Relaxed structures from a DFT study of B on Ga's site at the As core of the Lomer edge dislocation in GaAs (F-43m)

They can include metastable forms and reference structures, such as a clean host or a free molecule. Learned potentials proposed many of the starting structures, and made any amorphous part.

The defect in the dipole's cell (As280BGa279), relaxed in r2SCAN:
560
Lattice="19.9079 -20.1493 -2.0116 19.9108 20.1493 1.9971 0 0 16.0337" pbc="T T T"
Ga 19.943 -18.002 -0.007
As 22.04 -16.564 -0.009
As 18.064 -16.511 -0.008
Ga 24.432 -12.281 -0.01
Ga 20.439 -12.247 -0.008
Ga 16.544 -12.141 -0.006
Ga 12.629 -11.98 -0.005
As 26.512 -10.88 -0.011
As 18.531 -10.751 -0.007
As 22.453 -10.809 -0.01
As 10.608 -10.684 -0.004
As 14.636 -10.68 -0.006
Ga 8.632 -6.677 -0.003
Ga 12.594 -6.679 -0.005
Ga 16.495 -6.564 -0.006
Ga 20.368 -6.47 -0.01
Ga 24.377 -6.464 -0.009
Ga 28.465 -6.372 -0.01
Ga 32.582 -6.375 -0.012
As 10.613 -5.364 -0.004
As 6.727 -5.225 -0.003
As 14.499 -5.227 -0.005
As 18.353 -5.037 -0.008
As 22.319 -5.02 -0.009
As 26.353 -4.968 -0.01
As 34.697 -4.978 -0.012
As 30.522 -4.848 -0.011
Ga 9.397 -1.238 -0.003
Ga 11.831 -1.238 -0.004
Ga 5.552 -0.823 -0.001
Ga 15.675 -0.822 -0.005
Ga 1.54 -0.743 0
Ga 19.678 -0.745 -0.007
Ga 37.324 -0.699 -0.013
Ga 23.73 -0.635 0.043
Ga 27.762 -0.563 0.043
Ga 33.236 -0.619 -0.013
As 25.537 1 0.223
As 19.554 -19.404 1.997
Ga 18.289 -15.095 1.996
Ga 22.257 -15.14 1.996
As 20.327 -13.671 1.996
As 24.346 -13.735 1.995
As 16.472 -13.52 1.997
Ga 18.531 -9.357 1.997
Ga 22.454 -9.363 1.995
Ga 26.5 -9.39 1.994
Ga 30.526 -9.4 1.992
Ga 10.611 -9.34 2
Ga 14.625 -9.334 1.998
As 8.605 -8.02 2.001
As 12.619 -8.022 1.999
As 16.576 -7.933 1.998
As 20.471 -7.894 1.996
As 24.463 -7.925 1.994
As 28.511 -7.871 1.993
Ga 10.614 -4.031 2
Ga 6.844 -3.864 2.002
Ga 14.383 -3.865 1.999
Ga 18.156 -3.626 1.997
Ga 22.124 -3.595 1.996
Ga 26.214 -3.514 1.994
Ga 34.834 -3.522 1.992
Ga 30.53 -3.354 1.993
As 8.791 -2.512 2.001
As 12.437 -2.514 2
As 5.12 -2.215 2.003
As 16.107 -2.215 1.998
As 20.043 -2.148 1.997
As 24.049 -2.118 1.995
As 36.994 -2.119 1.99
As 28.21 -2.013 1.994
As 32.832 -2.022 1.992
Ga 8.184 1.911 2.002
Ga 13.069 1.911 1.999
Ga 4.051 2.099 2.004
Ga 17.228 2.098 1.997
Ga 21.291 2.134 1.996
Ga 35.91 2.209 1.99
B 25.198 2.263 1.995
Ga 28.757 2.661 1.994
Ga 32.227 2.682 1.992
As 10.624 3.108 2
As 6.24 3.469 2.002
As 15.023 3.463 1.999
As 23.317 3.468 1.996
As 19.17 3.573 1.997
As 26.635 3.753 1.994
As 34.258 3.928 1.992
As 30.479 4.271 1.993
Ga 8.601 7.721 2.001
Ga 12.638 7.718 1.999
Ga 16.718 7.86 1.998
Ga 20.717 7.877 1.997
Ga 24.602 8.001 1.995
Ga 28.507 8.155 1.994
As 10.619 9.245 2
As 14.636 9.263 1.999
As 18.702 9.322 1.998
As 22.615 9.387 1.995
As 26.506 9.466 1.995
Ga 24.645 13.583 1.995
Ga 16.769 13.676 1.999
Ga 20.776 13.67 1.997
As 18.826 15.119 1.997
As 22.787 15.11 1.996
As 25.537 1 3.768
Ga 23.731 -0.636 3.949
Ga 27.763 -0.563 3.946
Ga 19.95 -18.003 4.001
As 22.043 -16.564 4
As 18.073 -16.511 4.001
Ga 24.431 -12.28 3.999
Ga 20.439 -12.247 4.001
Ga 16.543 -12.141 4.002
Ga 12.627 -11.983 4.001
As 26.511 -10.88 3.999
As 18.53 -10.752 4.002
As 22.452 -10.809 4
As 10.599 -10.696 3.995
As 14.634 -10.681 4.001
Ga 8.632 -6.678 4.005
Ga 12.594 -6.679 4.003
Ga 16.495 -6.564 4.003
Ga 20.368 -6.471 4.003
Ga 24.378 -6.464 3.998
Ga 28.465 -6.372 3.997
Ga 32.582 -6.375 3.996
As 10.613 -5.364 4.004
As 6.727 -5.226 4.005
As 14.499 -5.227 4.004
As 18.353 -5.037 4.002
As 22.319 -5.021 4.001
As 26.353 -4.968 3.998
As 34.697 -4.978 3.996
As 30.522 -4.848 3.996
Ga 9.397 -1.238 4.006
Ga 11.831 -1.238 4.003
Ga 5.552 -0.823 4.007
Ga 15.674 -0.823 4.001
Ga 1.54 -0.743 4.008
Ga 19.678 -0.745 4
Ga 37.325 -0.699 3.995
Ga 33.237 -0.62 3.997
As 7.749 0.529 4.006
As 13.481 0.528 4.004
As 3.676 0.695 4.008
As 17.552 0.693 4.004
As 21.571 0.739 4.006
As 35.43 0.818 3.995
As 31.763 1.338 3.999
As 29.277 1.352 4.001
Ga 10.621 4.634 4.003
Ga 6.403 4.912 4.006
Ga 14.842 4.907 4
Ga 18.906 5 3.994
Ga 22.916 4.985 3.959
Ga 26.653 5.239 3.963
Ga 34.368 5.302 3.995
Ga 30.522 5.572 3.996
As 8.584 6.215 4.005
As 12.659 6.212 4.003
As 16.811 6.404 4
As 20.86 6.431 3.981
As 24.675 6.618 3.993
As 28.488 6.79 3.976
As 32.53 6.832 3.994
Ga 14.645 10.754 4.003
Ga 18.695 10.771 4
Ga 22.615 10.784 3.997
Ga 26.516 10.812 3.998
As 16.684 12.213 4.002
As 20.674 12.244 4
As 24.565 12.213 3.999
As 12.632 12.275 4.004
Ga 22.982 16.522 4.001
Ga 19.014 16.551 4.002
As 21.094 18 4.001
Ga 25.116 2.222 5.929
As 19.555 -19.405 6.005
Ga 18.292 -15.094 6.006
Ga 22.258 -15.139 6.005
As 20.329 -13.67 6.005
As 24.346 -13.734 6.004
As 16.476 -13.518 6.008
Ga 18.53 -9.357 6.007
Ga 22.455 -9.362 6.004
Ga 26.5 -9.388 6.002
Ga 30.525 -9.399 6.001
Ga 10.607 -9.347 6.001
Ga 14.624 -9.335 6.006
As 8.605 -8.022 6.008
As 12.615 -8.027 6.004
As 16.575 -7.934 6.006
As 20.471 -7.894 6.006
As 24.463 -7.922 6.004
As 28.511 -7.869 6.002
Ga 10.615 -4.032 6.009
Ga 6.845 -3.866 6.01
Ga 14.384 -3.866 6.008
Ga 18.16 -3.624 6.006
Ga 22.148 -3.559 5.985
Ga 26.217 -3.499 5.993
Ga 34.832 -3.522 6
Ga 30.513 -3.339 5.99
As 8.791 -2.514 6.01
As 12.438 -2.514 6.008
As 5.12 -2.216 6.011
As 16.108 -2.215 6.006
As 20.046 -2.144 6.004
As 24.078 -2.061 5.968
As 36.993 -2.119 5.999
As 28.191 -1.98 5.968
As 32.83 -2.022 5.999
Ga 8.182 1.911 6.011
Ga 13.049 1.911 6.008
Ga 4.053 2.099 6.012
Ga 17.178 2.098 6.007
Ga 21.188 2.147 6.006
Ga 35.924 2.206 5.999
Ga 28.789 2.685 6.007
Ga 32.256 2.678 6.002
As 10.616 3.109 6.008
As 6.24 3.47 6.011
As 14.993 3.467 6.007
As 19.097 3.582 6.006
As 23.064 3.638 6.006
As 26.767 3.933 6.006
As 34.279 3.93 6
As 30.525 4.277 6.003
Ga 8.601 7.721 6.009
Ga 12.637 7.718 6.007
Ga 16.718 7.86 6.003
Ga 20.725 7.87 5.987
Ga 24.599 7.997 5.999
Ga 28.494 8.138 5.983
As 10.619 9.245 6.008
As 14.636 9.262 6.006
As 18.706 9.317 5.998
As 22.615 9.387 5.999
As 26.503 9.461 5.999
Ga 24.645 13.582 6.003
Ga 16.768 13.676 6.006
Ga 20.776 13.669 6.004
As 18.826 15.119 6.005
As 22.787 15.109 6.005
Ga 19.951 -18.003 8.009
As 22.044 -16.564 8.009
As 18.074 -16.511 8.009
Ga 24.432 -12.279 8.008
Ga 20.441 -12.245 8.01
Ga 16.547 -12.139 8.012
Ga 12.631 -11.98 8.012
As 26.511 -10.877 8.008
As 22.454 -10.806 8.009
As 10.613 -10.678 8.013
As 14.638 -10.678 8.011
As 18.534 -10.748 8.013
Ga 8.633 -6.682 8.014
Ga 12.591 -6.686 8.011
Ga 16.496 -6.564 8.011
Ga 20.377 -6.457 8.003
Ga 24.379 -6.454 8.004
Ga 28.465 -6.366 8.003
Ga 32.579 -6.37 8.002
As 10.613 -5.366 8.013
As 6.727 -5.229 8.014
As 14.497 -5.232 8.011
As 18.353 -5.035 8.01
As 22.328 -4.999 7.996
As 26.355 -4.958 8
As 34.697 -4.979 8.004
As 30.518 -4.837 7.999
Ga 9.397 -1.238 8.014
Ga 11.831 -1.239 8.012
Ga 5.552 -0.823 8.015
Ga 15.675 -0.823 8.01
Ga 1.541 -0.744 8.016
Ga 19.689 -0.739 8.009
Ga 23.731 -0.686 8.001
Ga 37.325 -0.699 8.003
Ga 27.802 -0.613 7.996
Ga 33.235 -0.62 8.005
As 7.748 0.529 8.015
As 13.48 0.529 8.011
As 3.677 0.695 8.016
As 17.551 0.694 8.01
As 21.584 0.748 8.009
As 25.619 0.834 7.968
As 35.431 0.817 8.003
As 29.279 1.343 8.007
As 31.767 1.34 8.006
Ga 10.616 4.635 8.013
Ga 6.402 4.913 8.015
Ga 14.83 4.91 8.011
Ga 18.883 5.005 8.01
Ga 22.849 5.052 8.011
Ga 26.677 5.304 8.01
Ga 34.373 5.305 8.005
Ga 30.527 5.576 8.006
As 8.581 6.217 8.014
As 12.651 6.215 8.012
As 16.795 6.411 8.011
As 20.814 6.471 8.01
As 24.664 6.628 8.008
As 28.514 6.832 8.006
As 32.536 6.836 8.005
Ga 14.644 10.754 8.01
Ga 18.696 10.769 8.004
Ga 22.613 10.782 8.005
Ga 26.516 10.808 8.004
As 16.685 12.212 8.008
As 20.674 12.244 8.007
As 24.565 12.21 8.006
As 12.631 12.276 8.012
Ga 22.982 16.521 8.01
Ga 19.014 16.55 8.01
As 21.094 17.999 8.009
As 19.555 -19.405 10.013
Ga 18.292 -15.094 10.014
Ga 22.258 -15.139 10.013
As 20.329 -13.67 10.013
As 24.346 -13.734 10.012
As 16.476 -13.519 10.015
Ga 22.456 -9.356 10.012
Ga 26.5 -9.384 10.011
Ga 30.523 -9.395 10.01
Ga 10.608 -9.347 10.026
Ga 14.625 -9.334 10.017
Ga 18.537 -9.348 10.015
As 8.605 -8.022 10.02
As 12.617 -8.026 10.02
As 16.576 -7.932 10.016
As 20.478 -7.88 10.014
As 24.464 -7.915 10.012
As 28.51 -7.863 10.01
Ga 10.614 -4.032 10.016
Ga 6.845 -3.866 10.017
Ga 14.383 -3.867 10.015
Ga 18.16 -3.622 10.013
Ga 22.136 -3.582 10.012
Ga 26.221 -3.509 10.011
Ga 34.832 -3.522 10.008
Ga 30.517 -3.349 10.009
As 8.791 -2.514 10.017
As 12.438 -2.515 10.016
As 5.12 -2.216 10.019
As 16.107 -2.216 10.014
As 20.047 -2.144 10.013
As 24.063 -2.1 10.012
As 36.994 -2.12 10.007
As 28.215 -2.008 10.011
As 32.829 -2.024 10.008
Ga 8.181 1.911 10.019
Ga 13.048 1.91 10.015
Ga 4.054 2.099 10.02
Ga 17.176 2.098 10.014
Ga 21.189 2.147 10.013
Ga 25.131 2.206 10.012
Ga 35.925 2.206 10.007
Ga 28.794 2.681 10.01
Ga 32.258 2.679 10.009
As 10.615 3.108 10.017
As 6.239 3.469 10.019
As 14.99 3.467 10.015
As 19.095 3.583 10.014
As 23.068 3.634 10.013
As 26.771 3.93 10.011
As 34.281 3.931 10.009
As 30.527 4.277 10.01
Ga 8.599 7.723 10.018
Ga 12.633 7.72 10.017
Ga 16.709 7.864 10.015
Ga 20.702 7.896 10.014
Ga 24.596 8.006 10.012
Ga 28.51 8.167 10.011
As 10.616 9.248 10.018
As 14.63 9.267 10.017
As 18.69 9.332 10.015
As 22.61 9.392 10.012
As 26.503 9.467 10.012
Ga 24.645 13.578 10.012
Ga 16.77 13.672 10.015
Ga 20.776 13.667 10.014
As 18.826 15.117 10.014
As 22.788 15.106 10.013
Ga 19.95 -18.003 12.018
As 22.044 -16.564 12.017
As 18.073 -16.511 12.017
Ga 24.432 -12.279 12.015
Ga 20.44 -12.246 12.017
Ga 16.545 -12.14 12.019
Ga 12.627 -11.983 12.023
As 26.511 -10.878 12.014
As 22.453 -10.807 12.015
As 10.599 -10.696 12.031
As 14.634 -10.681 12.021
As 18.532 -10.749 12.017
Ga 8.632 -6.677 12.023
Ga 12.596 -6.679 12.021
Ga 16.498 -6.562 12.02
Ga 20.378 -6.457 12.023
Ga 24.379 -6.454 12.018
Ga 28.465 -6.365 12.017
Ga 32.578 -6.369 12.017
As 10.614 -5.364 12.021
As 6.727 -5.226 12.023
As 14.501 -5.226 12.021
As 18.355 -5.034 12.018
As 22.329 -4.998 12.029
As 26.355 -4.957 12.021
As 34.696 -4.976 12.014
As 30.517 -4.837 12.02
Ga 9.397 -1.238 12.021
Ga 11.831 -1.239 12.02
Ga 5.553 -0.823 12.023
Ga 15.675 -0.824 12.018
Ga 1.541 -0.744 12.024
Ga 19.689 -0.739 12.018
Ga 23.731 -0.686 12.023
Ga 37.325 -0.699 12.011
Ga 27.802 -0.613 12.025
Ga 33.235 -0.62 12.012
As 7.749 0.529 12.023
As 13.48 0.529 12.019
As 3.677 0.694 12.024
As 17.551 0.694 12.017
As 21.583 0.748 12.017
As 35.431 0.817 12.011
As 29.279 1.343 12.014
As 31.767 1.341 12.013
Ga 10.616 4.635 12.021
Ga 6.402 4.913 12.023
Ga 14.83 4.91 12.02
Ga 18.883 5.005 12.018
Ga 22.849 5.052 12.015
Ga 26.677 5.304 12.013
Ga 34.372 5.304 12.013
Ga 30.527 5.576 12.014
As 8.581 6.217 12.022
As 12.651 6.215 12.021
As 16.795 6.41 12.02
As 20.814 6.471 12.018
As 24.664 6.628 12.015
As 28.514 6.831 12.016
As 32.536 6.836 12.014
Ga 14.642 10.757 12.022
Ga 18.695 10.77 12.026
Ga 22.613 10.782 12.02
Ga 26.516 10.808 12.02
As 16.684 12.213 12.023
As 20.673 12.244 12.02
As 24.565 12.21 12.019
As 12.628 12.282 12.021
Ga 22.982 16.521 12.017
Ga 19.014 16.55 12.019
As 21.094 17.999 12.017
As 25.619 0.834 12.057
As 19.554 -19.404 14.022
Ga 18.289 -15.095 14.022
Ga 22.257 -15.14 14.021
As 20.327 -13.671 14.021
As 24.346 -13.734 14.019
As 16.473 -13.519 14.023
Ga 18.531 -9.356 14.021
Ga 22.455 -9.362 14.02
Ga 26.5 -9.388 14.019
Ga 30.525 -9.398 14.018
Ga 10.611 -9.34 14.027
Ga 14.625 -9.333 14.024
As 8.605 -8.02 14.027
As 12.619 -8.022 14.024
As 16.576 -7.933 14.023
As 20.472 -7.894 14.02
As 24.464 -7.922 14.019
As 28.511 -7.869 14.018
Ga 10.615 -4.031 14.025
Ga 6.845 -3.864 14.027
Ga 14.385 -3.864 14.025
Ga 18.161 -3.624 14.022
Ga 22.149 -3.559 14.04
Ga 26.216 -3.499 14.029
Ga 34.831 -3.521 14.018
Ga 30.513 -3.339 14.03
As 8.791 -2.513 14.026
As 12.438 -2.513 14.025
As 5.12 -2.215 14.028
As 16.11 -2.214 14.024
As 20.047 -2.143 14.023
As 36.993 -2.118 14.016
As 32.829 -2.021 14.018
Ga 8.182 1.911 14.027
Ga 13.049 1.911 14.023
Ga 4.053 2.099 14.029
Ga 17.178 2.098 14.02
Ga 21.188 2.147 14.019
Ga 35.924 2.206 14.015
Ga 28.789 2.684 14.014
Ga 32.256 2.678 14.017
As 10.616 3.108 14.026
As 6.24 3.469 14.027
As 14.993 3.467 14.024
As 19.096 3.582 14.022
As 23.063 3.638 14.02
As 26.767 3.933 14.016
As 34.279 3.93 14.017
As 30.525 4.276 14.017
Ga 8.601 7.722 14.026
Ga 12.637 7.719 14.026
Ga 16.718 7.86 14.027
Ga 20.724 7.87 14.04
Ga 24.599 7.997 14.024
Ga 28.494 8.138 14.039
As 10.618 9.247 14.025
As 14.635 9.264 14.025
As 18.705 9.317 14.031
As 22.615 9.387 14.025
As 26.503 9.462 14.025
Ga 24.645 13.582 14.021
Ga 16.767 13.676 14.025
Ga 20.776 13.669 14.024
As 18.825 15.119 14.023
As 22.787 15.109 14.022
As 24.078 -2.061 14.057
As 28.19 -1.979 14.054
Ga 25.116 2.223 14.096
As 7.749 0.53 16.031
As 13.481 0.529 16.027
As 3.676 0.695 16.033
As 17.553 0.693 16.024
As 21.57 0.74 16.02
As 35.43 0.818 16.019
As 31.763 1.338 16.02
As 29.277 1.352 16.021
Ga 10.62 4.634 16.031
Ga 6.403 4.912 16.031
Ga 14.842 4.907 16.03
Ga 18.906 4.999 16.033
Ga 34.369 5.303 16.022
Ga 30.522 5.572 16.024
As 8.584 6.216 16.03
As 12.659 6.212 16.03
As 16.81 6.404 16.03
As 20.86 6.431 16.047
As 24.675 6.618 16.03
As 28.488 6.79 16.046
As 32.531 6.832 16.024
Ga 14.645 10.755 16.029
Ga 18.695 10.772 16.029
Ga 22.615 10.784 16.027
Ga 26.516 10.812 16.026
As 16.684 12.214 16.029
As 20.674 12.244 16.027
As 24.565 12.213 16.025
As 12.631 12.277 16.029
Ga 22.982 16.523 16.026
Ga 19.013 16.552 16.027
As 21.094 18 16.026
Ga 22.915 4.985 16.067
Ga 26.652 5.239 16.059
